Compound & Symmetry & Case & Theory & Remark & Result & lab value \\
\hline
2H-WSe2 & - & - & PBEsol on HSE06 bands + spin-orbit coupling & doubtful & spherically averaged electron mobility μn (300 K) 204.9 cm2/V·s; μn (⊥ c, T = 300 K) 202.1 cm2/V·s; μn (∥ stress, 300 K) 202.1 cm2/V·s; electron mobility μe at 300 K averaged over directions normal to the stress axis 206.3 cm2/V·s & electron mobility = 100 cm²/(V s), electron mobility = 100 cm²/(V s) (2H, in the basal plane, Hall mobility, n-type) \\
InAlN2 & I-42d & -1.5% uniaxial strain along [001] & PBEsol on HSE06 bands + spin-orbit coupling & - & spherically averaged electron mobility μn (300 K) 685.6 cm2/V·s; μn (∥ stress, 300 K) 619.6 cm2/V·s; electron mobility μe at 300 K averaged over directions normal to the stress axis 718.6 cm2/V·s; directionally averaged hole mobility at 300 K 51.01 cm2/V·s; 300 K mobility of holes in the loading direction 75.95 cm2/V·s; average hole mobility perpendicular to the stress at 300 K 38.55 cm2/V·s & - \\